Simulation summary

r2SCAN+SOC gives Nb substituting for Zr (next to 4 Hf, 4 Zn and 4 Zr) in HfZr4Zn3 (P4/mmm) (1 in 16) (remark: doubtful: it includes the strain energy of another functional's geometry) a substitutional energy of 0.56 eV.
r2SCAN meta-GGA predicts that a Sr atom occupying a La lattice site (13-fold site) in Mg3La4Y (P4/mmm, #123) (site fraction 1/16) has a substitutional energy of 0.42 eV.
PET-OMat-S (machine-learned potential) predicts that TiTaNi2Si2 (Amm2, #38) has a minimum optical phonon frequency ω_min at the Γ point (imaginary modes negative) of 109.6 cm⁻¹.
GGA-PBEsol predicts that a neutral missing Ga atom (site 1 of 4) in CdGa5Al5O16 (Cm, #8) (simulation box of 27 atoms) has a cell spin magnetic moment of 3 μ_B and a maximum site-projected spin moment of 0.469 μ_B.
r2SCAN+D3(BJ)-ATM+SOC predicts that a freestanding sheet of In2SeS (Pmn2_1, #31) (3L) has a cleavage energy of 0.22 J m-2.
GGA-PBEsol predicts that a neutral missing S atom (site 1 of 3) in BaMgSiS4 (P2_1/m, #11) (simulation box of 28 atoms) has a theoretical largest gap near E_F of 2.336 eV and a theoretical E_LUMO − E_HOMO of 2.336 eV.
GGA-PBEsol predicts that a neutral C interstitial in Rh3IrGe4 (Pm, #6) (32-site supercell, all Δμ = 0 relative to the elemental phases) has a formation energy E_f of 2.07 eV.
PET-MAD-S 1.6+D3(BJ) (machine-learned potential) predicts that a Nb atom occupying a Zr lattice site (next to 6 Se) in Zr2TiS2Se4 (P3m1, #156) (site fraction 1/8) has a substitutional energy of 1.84 eV.
GGA-PBEsol gives RbCl3(100) surface (P-1, #2) (t_film = 5.5 Å) an E_surf of 0.06 J m-2.
GGA-PBEsol predicts that a neutral missing Mo atom in MoMnIr2 (P4/mmm, #123) (simulation box of 32 atoms) (remark: doubtful) has an average displacement of first-nearest-neighbor atoms away from the defect site of -0.008 angstrom and a largest displacement of a host atom of 0.031 angstrom.
rev-vdW-DF2 gives an In atom occupying a Mg lattice site (site 3 of 3) in Mg5Pd4Sn (P4/mmm, #123) (site fraction 1/20) (remark: doubtful: it includes the strain energy of another functional's geometry) a substitutional energy of 0.55 eV.
GGA-PBEsol gives Ta2NbAl2(100) surface (P4/mbm, #127) (t_film = 13.9 Å) a work function of 4.41 eV.